Relaxed structures from a DFT study of these cases:
- (1-ethyl-1,4-cyclohexadiene)(ethylbenzene)ruthenium adsorbed on bare amorphous Al2O3
- the reaction Ru(PhEt)(Et-chd) → Ru(PhEt)* + Et-chd (Ru(PhEt)(Et-chd) = (1-ethyl-1,4-cyclohexadiene)(ethylbenzene)ruthenium) on bare amorphous Al2O3

They can include metastable forms and reference structures, such as a clean host or a free molecule. Learned potentials proposed many of the starting structures, and made any amorphous part.

A slab (Al36H6O57), relaxed in r2SCAN+rVV10 with the first 52 atoms held:
99
Lattice="10.3634 0 0 -0.0736 10.699 0 0 0 32.5" pbc="T T F"
H 0.559 4.656 6
H 9.607 0.713 6.199
H 5.632 10.403 6.731
O 0.467 5.129 6.829
O 9.748 10.666 6.761
H 9.216 6.821 7.071
O 5.081 10.394 7.52
H 5.85 3.325 7.611
H 1.074 0.032 7.696
O 8.667 6.339 7.703
O 9.895 2.857 7.856
O 7.309 9.059 7.923
O 7.394 1.112 8.008
O 5.21 2.731 8.013
O 2.407 3.369 8.13
Al 9.449 4.684 8.081
Al 1.776 5.05 8.104
O 2.843 6.349 8.106
Al 8.641 10.293 8.097
O 1.708 0.529 8.281
Al 1.059 2.227 8.485
Al 5.694 1.061 8.626
O 7.882 4.029 8.639
O 9.609 8.793 8.656
Al 8.473 2.212 8.85
Al 5.698 9.097 8.78
Al 8.071 7.672 8.858
O 3.776 9.044 9.201
Al 3.864 3.176 9.336
O 0.419 4.942 9.326
O 9.387 0.712 9.424
Al 3.141 7.388 9.432
O 4.031 1.361 9.509
O 6.329 7.542 9.528
Al 2.936 10.63 9.5
O 5.972 10.427 9.972
Al 6.879 4.149 10.114
O 0.801 2.328 10.245
O 5.134 4.168 10.174
Al 10.305 8.272 10.16
O 1.593 7.613 10.329
O 9.011 7.104 10.36
O 7.605 2.534 10.503
O 2.728 4.054 10.619
Al 0.226 0.58 10.739
O 4.096 6.629 10.674
Al 0.954 4.024 10.781
O 1.936 10.629 10.955
O 7.274 5.504 11.122
Al 5.875 6.843 11.183
O 9.971 9.604 11.252
Al 4.009 4.947 11.604
Al 5.893 10.107 11.68
Al 8.936 6.028 11.773
Al 8.1 1.826 11.994
O 10.137 4.618 11.994
Al 1.847 7.182 12.055
O 6.297 8.391 12.147
O 9.783 1.365 12.178
O 7.268 0.355 12.466
O 0.125 7.356 12.529
O 2.458 5.628 12.621
O 5.207 5.949 12.646
O 4.407 10.54 12.55
O 4.574 3.481 12.702
Al 2.533 10.359 12.695
O 2.564 8.517 12.937
Al 10.095 9.035 12.917
O 2.345 1.485 13.224
O 7.582 2.786 13.415
Al 0.593 1.368 13.533
O 8.53 5.849 13.501
O 0.776 10.309 13.551
Al 3.497 2.628 13.831
Al 6.908 8.335 13.827
O 8.554 9.042 13.783
Al 5.925 3.266 13.852
Al 9.878 4.632 13.88
Al 7.806 10.62 14.13
O 0.01 2.887 14.182
Al 4.858 0.044 14.333
Al 2.386 5.382 14.392
Al 5.118 6.054 14.368
O 5.004 1.807 14.518
O 6.288 9.863 14.589
O 0.699 5.59 14.795
Al 2.706 8.37 14.76
Al 8.741 2.623 14.868
O 2.957 3.866 14.857
O 6.085 4.652 14.922
O 3.525 6.702 14.898
O 6.439 7.081 14.864
O 3.434 9.92 14.957
O 8.732 0.955 15.147
Al 7.715 5.731 15.148
O 8.695 4.234 15.397
O 1.18 8.156 15.527
Al -0.018 6.988 15.598
O 8.765 6.804 16.092

A slab (Al36C8H16O57Ru), relaxed in r2SCAN+rVV10 with the first 52 atoms held:
118
Lattice="10.3634 0 0 -0.0736 10.699 0 0 0 32.5" pbc="T T F"
H 0.559 4.656 6
H 9.607 0.713 6.199
H 5.632 10.403 6.731
O 0.467 5.129 6.829
O 9.748 10.666 6.761
H 9.216 6.821 7.071
O 5.081 10.394 7.52
H 5.85 3.325 7.611
H 1.074 0.032 7.696
O 8.667 6.339 7.703
O 9.895 2.857 7.856
O 7.309 9.059 7.923
O 7.394 1.112 8.008
O 5.21 2.731 8.013
O 2.407 3.369 8.13
Al 9.449 4.684 8.081
Al 1.776 5.05 8.104
O 2.843 6.349 8.106
Al 8.641 10.293 8.097
O 1.708 0.529 8.281
Al 1.059 2.227 8.485
Al 5.694 1.061 8.626
O 7.882 4.029 8.639
O 9.609 8.793 8.656
Al 8.473 2.212 8.85
Al 5.698 9.097 8.78
Al 8.071 7.672 8.858
O 3.776 9.044 9.201
Al 3.864 3.176 9.336
O 0.419 4.942 9.326
O 9.387 0.712 9.424
Al 3.141 7.388 9.432
O 4.031 1.361 9.509
O 6.329 7.542 9.528
Al 2.936 10.63 9.5
O 5.972 10.427 9.972
Al 6.879 4.149 10.114
O 0.801 2.328 10.245
O 5.134 4.168 10.174
Al 10.305 8.272 10.16
O 1.593 7.613 10.329
O 9.011 7.104 10.36
O 7.605 2.534 10.503
O 2.728 4.054 10.619
Al 0.226 0.58 10.739
O 4.096 6.629 10.674
Al 0.954 4.024 10.781
O 1.936 10.629 10.955
O 7.274 5.504 11.122
Al 5.875 6.843 11.183
O 9.971 9.604 11.252
Al 4.009 4.947 11.604
Al 5.847 10.129 11.683
Al 8.921 6.042 11.775
O 10.149 4.656 11.908
Al 8.085 1.854 12.013
Al 1.818 7.166 12.065
O 9.762 1.375 12.181
O 6.251 8.412 12.167
O 7.233 0.382 12.455
O 0.061 7.302 12.48
O 2.47 5.62 12.619
O 5.223 5.929 12.633
O 4.36 10.536 12.586
O 4.521 3.455 12.716
Al 2.455 10.359 12.729
Al 10.078 8.983 12.916
O 2.473 8.502 12.997
O 2.221 1.461 13.333
O 7.541 2.776 13.486
O 8.552 5.639 13.532
O 0.722 10.259 13.581
Al 0.414 1.316 13.673
Al 10.079 4.711 13.7
Al 3.425 2.602 13.849
Al 6.874 8.391 13.845
O 8.526 9.038 13.755
Al 5.86 3.246 13.882
O 10.334 3.019 14.149
Al 7.86 10.651 14.073
Al 4.833 0.033 14.367
Al 2.444 5.388 14.405
Al 5.147 6.072 14.351
O 4.945 1.796 14.548
O 6.332 9.945 14.628
O 0.76 5.646 14.701
O 6.496 7.071 14.828
Al 2.655 8.341 14.842
O 9.034 0.997 14.883
Al 8.747 2.726 14.889
O 2.954 3.857 14.892
O 6.061 4.652 14.915
O 3.572 6.703 14.896
O 3.455 9.863 15.021
Al 7.711 5.656 15.152
O 1.225 8.024 15.732
O 8.527 4.142 15.804
Al 0.172 6.702 16.054
O 8.764 6.703 16.137
H 2.495 5.87 17.51
Ru 9.432 5.186 17.57
H 2.014 3.425 18.043
H 3.88 4.975 18.138
C 2.889 5.354 18.39
H 10.203 2.565 18.618
C 1.972 4.212 18.801
C 9.889 3.56 18.919
C 0.526 4.572 19.013
H 3.004 6.094 19.184
C 8.533 3.767 19.348
C 0.066 5.893 19.295
H 0.756 6.725 19.338
H 7.846 2.929 19.372
C 9.023 6.124 19.419
H 8.678 7.148 19.512
C 8.09 5.046 19.605
H 2.35 3.766 19.731
H 7.058 5.245 19.87

A slab (Al36C8H16O57Ru), relaxed in r2SCAN+rVV10 with the first 52 atoms held:
118
Lattice="10.3634 0 0 -0.0736 10.699 0 0 0 32.5" pbc="T T F"
H 0.559 4.656 6
H 9.607 0.713 6.198
H 5.632 10.403 6.731
O 0.467 5.129 6.828
O 9.748 10.666 6.761
H 9.216 6.821 7.071
O 5.081 10.394 7.52
H 5.85 3.325 7.611
H 1.074 0.032 7.696
O 8.667 6.339 7.703
O 9.895 2.857 7.856
O 7.309 9.059 7.923
O 7.394 1.112 8.008
O 5.21 2.731 8.013
O 2.407 3.369 8.13
Al 9.449 4.684 8.081
Al 1.776 5.05 8.104
O 2.843 6.349 8.106
Al 8.641 10.293 8.097
O 1.708 0.529 8.281
Al 1.059 2.227 8.485
Al 5.694 1.061 8.626
O 7.882 4.029 8.639
O 9.609 8.793 8.656
Al 8.473 2.212 8.85
Al 5.698 9.097 8.78
Al 8.071 7.672 8.858
O 3.776 9.044 9.201
Al 3.864 3.176 9.336
O 0.419 4.942 9.326
O 9.387 0.712 9.424
Al 3.141 7.388 9.432
O 4.031 1.361 9.509
O 6.329 7.542 9.528
Al 2.936 10.63 9.5
O 5.972 10.427 9.972
Al 6.879 4.149 10.114
O 0.801 2.328 10.245
O 5.134 4.168 10.174
Al 10.305 8.272 10.16
O 1.593 7.613 10.329
O 9.011 7.104 10.36
O 7.605 2.534 10.503
O 2.728 4.054 10.619
Al 0.226 0.58 10.739
O 4.096 6.629 10.674
Al 0.954 4.024 10.781
O 1.936 10.629 10.955
O 7.274 5.504 11.122
Al 5.875 6.843 11.183
O 9.971 9.604 11.252
Al 4.009 4.947 11.604
Al 5.847 10.129 11.683
Al 8.923 6.041 11.772
O 10.152 4.657 11.914
Al 8.089 1.855 12.013
Al 1.824 7.168 12.065
O 9.764 1.371 12.179
O 6.251 8.412 12.166
O 7.232 0.385 12.451
O 0.07 7.303 12.482
O 2.469 5.62 12.624
O 5.222 5.928 12.634
O 4.361 10.537 12.587
O 4.527 3.455 12.717
Al 2.459 10.358 12.723
Al 10.08 8.982 12.917
O 2.487 8.502 12.995
O 2.229 1.456 13.332
O 7.55 2.778 13.488
O 8.548 5.657 13.521
O 0.729 10.257 13.577
Al 0.42 1.313 13.668
Al 10.066 4.714 13.714
O 8.527 9.036 13.75
Al 3.43 2.601 13.849
Al 6.875 8.389 13.844
Al 5.867 3.245 13.882
O -0.018 3.016 14.133
Al 7.861 10.649 14.064
Al 4.837 0.032 14.368
Al 2.437 5.385 14.409
Al 5.143 6.066 14.352
O 4.951 1.795 14.549
O 6.336 9.945 14.626
O 0.754 5.635 14.727
O 6.487 7.072 14.829
Al 2.663 8.342 14.839
O 9.037 0.992 14.87
Al 8.766 2.723 14.887
O 2.956 3.855 14.891
O 6.071 4.65 14.916
O 3.569 6.697 14.901
O 3.468 9.857 15.034
Al 7.712 5.665 15.14
O 1.224 8.038 15.718
O 8.58 4.168 15.769
Al 0.175 6.72 16.065
O 8.765 6.736 16.101
H 0.659 2.646 16.738
H 9.751 1.603 17.43
H 1.063 1.076 17.46
C 0.417 1.952 17.549
Ru 9.326 5.275 17.608
C 0.61 2.656 18.89
H 8.238 2.709 18.926
H 1.647 2.987 18.972
C 8.648 3.697 19.114
C 10.073 3.847 19.097
H 6.701 4.629 19.316
C 7.774 4.774 19.307
C 0.254 5.138 19.325
C 8.345 6.076 19.328
H 7.702 6.949 19.327
H 1.329 5.264 19.351
C 9.759 6.266 19.432
H 10.168 7.262 19.537
H 0.443 1.94 19.704

A slab (Al36C16H28O57Ru), relaxed in r2SCAN+rVV10 with the first 52 atoms held:
138
Lattice="10.3634 0 0 -0.0736 10.699 0 0 0 32.5" pbc="T T F"
H 0.559 4.656 6
H 9.607 0.713 6.198
H 5.632 10.403 6.731
O 0.467 5.129 6.828
O 9.748 10.666 6.761
H 9.216 6.821 7.071
O 5.081 10.394 7.52
H 5.85 3.325 7.611
H 1.074 0.032 7.696
O 8.667 6.339 7.703
O 9.895 2.857 7.856
O 7.309 9.059 7.923
O 7.394 1.112 8.008
O 5.21 2.731 8.013
O 2.407 3.369 8.13
Al 9.449 4.684 8.081
Al 1.776 5.05 8.104
O 2.843 6.349 8.106
Al 8.641 10.293 8.097
O 1.708 0.529 8.281
Al 1.059 2.227 8.485
Al 5.694 1.061 8.626
O 7.882 4.029 8.639
O 9.609 8.793 8.656
Al 8.473 2.212 8.85
Al 5.698 9.097 8.78
Al 8.071 7.672 8.858
O 3.776 9.044 9.201
Al 3.864 3.176 9.336
O 0.419 4.942 9.326
O 9.387 0.712 9.424
Al 3.141 7.388 9.432
O 4.031 1.361 9.509
O 6.329 7.542 9.528
Al 2.936 10.63 9.5
O 5.972 10.427 9.972
Al 6.879 4.149 10.114
O 0.801 2.328 10.245
O 5.134 4.168 10.174
Al 10.305 8.272 10.16
O 1.593 7.613 10.329
O 9.011 7.104 10.36
O 7.605 2.534 10.503
O 2.728 4.054 10.619
Al 0.226 0.58 10.739
O 4.096 6.629 10.674
Al 0.954 4.024 10.782
O 1.936 10.629 10.955
O 7.274 5.504 11.122
Al 5.875 6.843 11.183
O 9.971 9.604 11.252
Al 4.009 4.947 11.604
Al 5.856 10.131 11.679
Al 8.945 6.015 11.765
Al 8.116 1.872 12.027
O 10.135 4.611 11.98
Al 1.874 7.186 12.059
O 9.789 1.372 12.16
O 6.236 8.411 12.163
O 7.266 0.37 12.399
O 0.139 7.321 12.521
O 2.465 5.621 12.625
O 5.211 5.937 12.634
O 4.382 10.562 12.601
O 4.553 3.458 12.733
Al 2.484 10.373 12.69
Al 10.092 8.989 12.891
O 2.6 8.51 12.967
O 2.258 1.438 13.346
O 7.59 2.703 13.549
O 8.524 5.774 13.492
O 0.79 10.221 13.533
Al 0.418 1.272 13.665
O 8.533 8.988 13.71
Al 6.868 8.377 13.835
Al 3.447 2.601 13.851
Al 5.921 3.228 13.881
Al 9.881 4.599 13.862
Al 7.891 10.622 13.991
O 0.007 2.937 14.208
Al 5.108 6.046 14.349
Al 4.87 0.04 14.379
Al 2.374 5.363 14.389
O 4.961 1.805 14.578
O 6.376 9.957 14.604
O 9.176 0.844 14.75
O 0.684 5.594 14.787
O 6.414 7.097 14.848
Al 2.736 8.347 14.791
O 2.932 3.85 14.891
O 6.085 4.661 14.899
O 3.523 6.663 14.913
Al 8.844 2.552 15.13
Al 7.709 5.761 15.106
O 3.573 9.813 15.112
O 8.676 4.284 15.525
Al 0.003 6.984 15.628
O 1.222 8.136 15.598
O 8.745 6.877 16.035
H 0.718 2.142 16.36
H 5.974 3.098 16.628
H 9.737 0.072 16.9
H 1.432 4.248 16.874
H 3.35 2.24 17.013
C 0.081 2.087 17.241
H 2.99 0.531 17.318
H 5.43 0.798 17.31
H 6.931 5.324 17.343
Ru 8.552 3.151 17.488
C 9.924 0.75 17.728
C 6.139 3.314 17.676
C 3.418 1.436 17.752
H 9.981 5.823 17.796
C 1.142 4.279 17.926
H 1.288 6.444 17.999
C 6.711 4.541 18.058
C 4.874 1.199 18.163
C 0.22 3.123 18.193
C 0.585 5.653 18.284
H 0.257 0.251 18.422
H 7.76 0.582 18.364
C 8.65 1.202 18.398
H 2.068 4.105 18.495
H 2.817 1.73 18.616
C 5.543 2.461 18.626
H 4.919 0.445 18.953
C 8.79 2.201 19.377
C 6.756 4.877 19.425
H 0.41 5.768 19.356
C 10.165 2.782 19.609
H 7.203 5.816 19.729
C 5.543 2.852 19.957
H 0.512 2.096 20.106
H 8.003 2.378 20.097
H 10.102 3.683 20.224
C 6.163 4.044 20.354
H 5.073 2.215 20.7
H 6.172 4.317 21.403
